| compound | symmetry | case | functional | remark | result |
|---|---|---|---|---|---|
| AgBC4N4 (silver tetracyanoborate) | P-43m, no. 215 | Cu replacing B, 1 in every 4 substituted | RS-DDH | - | calculated widest gap near the Fermi level 5.114 eV; calculated gap between filled and empty levels 5.114 eV |
| SnHf3O8 | C2/m, no. 12 | neutral O monovacancy (site 2 of 3), 36-atom cell, chemical potentials of the pure elements | optB88-vdW | doubtful: it includes the strain energy of another functional's geometry | formation energy 4.83 eV |
| AgLaSrSe3 | Cmcm, no. 63 | neutral Se monovacancy (5-fold site), 36 atoms/cell | DFT (r2SCAN) | - | largest shift of a host atom 0.876 Å |
| wurtzite-derived beryllium silicon nitride | - | Cu replacing Si, 1 in every 8 substituted | DFT-LDA | doubtful: it includes the strain energy of another functional's geometry | substitution energy 7.96 eV |